formula, symmetry, system, functional, remark, surface energy σ [J/m2]
(101) intermetallic Nb2Co surface, No. 140, 3.8-Å-thick slab, PET-OMat-S (machine-learned potential), -, 2.4
LaVN2, P3121, "(10-10) surface, 11.2 Å film", DFT (LDA), doubtful: it includes the strain energy of another functional's geometry, 1.9
(10-11) intermetallic TiAg2 surface, No. 191, 11.1-Å-thick slab, optB86b-vdW, doubtful: it includes the strain energy of another functional's geometry, 1.5
(10-11) intermetallic Nb6Cu7 surface, No. 166, 4.2-Å-thick slab, DFT-PBEsol, -, 2.3
(110) RbCs2AsF6 surface, No. 225, 10.0-Å-thick slab, r2SCAN+rVV10, -, 0.4
Mn2ZnC (manganese zinc carbide), No. 166, "(11-20) face, 7.0-Å-thick slab", HISS, doubtful: it includes the strain energy of another functional's geometry, 1.7
HfFe4Ge2, P42/mnm, "(100) surface, 10.4 Å film", DFT-HSE06, doubtful: it includes the strain energy of another functional's geometry, 1.5
(001) intermetallic VIr2Al8 surface, No. 71, 5.5-Å-thick slab, TM, doubtful: it includes the strain energy of another functional's geometry, 2.4